DFT results

compound & system & method & remark & result \\
\hline
otherwise H-covered Si(001)-2×1 with unrebonded SB steps & reaction B2H6(g) → BH3* + BH3(g) (dissociative adsorption) at two neighbouring atoms of a step's edge (bare Si and bare Si), 4.73 nm² cell & r²SCAN+rVV10 & - & B-Si bond length of the newly formed bond in the product 2.06 angstrom \\
clean Si(001)-2×1, with one Sn atom just under the site & reaction BH3(g) → BH2* + H* (dissociative adsorption) at the two atoms of one dimer (bare Si and bare Si), 2.36 nm² cell & r²SCAN+rVV10 & - & B-Si bond length of the newly formed bond in the product 1.94 angstrom; H-Si bond length of the newly formed bond in the product 1.50 angstrom \\
(001)-(2×1) surface of Si$_{0.75}$Ge$_{0.25}$ strained to silicon (−1.0%), hydrogen-terminated away from the reaction site & reaction B2H6(g) → BH3* + BH3(g) (dissociative adsorption) at the two atoms of one dimer (bare Si and bare Si), surface supercell of 2.36 nm² & r²SCAN+rVV10 & one random arrangement of the alloy & B-Si bond length of the newly formed bond in the product 2.25 angstrom \\
clean Si0.25Ge0.75(001)-2×1 & reaction BH3(g) → BH2* + H* (dissociative adsorption) at the two atoms of one dimer (bare Si and bare Si), 2.51 nm² cell & r²SCAN+rVV10 & one random arrangement of the alloy & B-Si bond length of the newly formed bond in the product 1.94 angstrom; H-Si bond length of the newly formed bond in the product 1.50 angstrom \\